Computed values

compound & symmetry & case & functional & remark & result \\
\hline
NbHfC$_{2}$ & R-3m, No. 166 & - & r²SCAN & - & cell volume per atom 12 Å³/atom \\
Zr$_{4}$CN$_{3}$ & R-3m, No. 166 & - & the RPA on the rivals' mixture (on r2SCAN's orbitals) & - & RPA energy with respect to decomposition products 15 meV/atom \\
Bi$_{4}$O$_{4}$Te$_{3}$ & Amm2, No. 38 & - & r²SCAN & - & enthalpy of formation -0.7 eV per atom \\
PdNdP & P6$_{3}$/mmc, No. 194 & H$_\text{i}$ & r²SCAN & in a cell of 18 atoms & binding energy of a single interstitial H atom -0.09 eV; partial atomic volume of a single added H atom 4.0 Å^3 \\
tetragonal Mo$_{2}$B & I4/mcm, No. 140 & - & r²SCAN & - & elongation ratio of the Wulff shape 1.01; equilibrium crystal shape (ECS) flatness 1; average surface energy of the equilibrium crystal shape 3.16 J/m^2; E$_{form}$ (5 nm NP) -0.030 eV per atom; ECS sphericity 0.97 \\
LaBa$_{3}$O$_{4}$ & C2/m, No. 12 & - & r2SCAN+rVV10 & - & surface energy for the energetically favored orientation and termination 0.56 J/m^2; WF of the most easily formed facet in its most stable termination 2.78 eV \\
Nb$_{2}$Se & C2/m, No. 12 & (001) slab & r²SCAN & - & r2SCAN molecular adsorption energy of H$_{2}$O -0.64 eV \\
Mn3Zn11 & Cmmm & - & r²SCAN & - & ρ$_{calc}$ 7.56 g/cm3; formation energy with respect to competing phases 2 meV/atom; cohesive energy 1.93 eV per atom; Fermi-level density of states 0.34 per eV per atom \\
MgTeO$_{4}$ & Cmcm, No. 63 & - & r²SCAN & - & cell volume per atom 13 Å³/atom \\
SnPdF$_{6}$ & R-3, No. 148 & - & r²SCAN & - & cell volume per atom 14 Å³/atom \\
Al$_{2}$NiS$_{4}$ & P-3m1, No. 164 & - & r2SCAN+rVV10 & - & energy lowering from the most stable collinear to a spiral spin structure 1.5 meV per magnetic atom; magnitude of the spin-spiral wave vector q 246 ° per nm; spin-spiral wavelength λ 15 Å; canting angle from collinear alignment of the spin spiral's closest spins that rotate relative to each other 89 ° \\
HfCa$_{6}$O$_{8}$ & Fm-3m, No. 225 & neutral V$_\text{Ca}$ & r2SCAN+rVV10 & - & change in net magnetic moment per vacancy 1.97 μB \\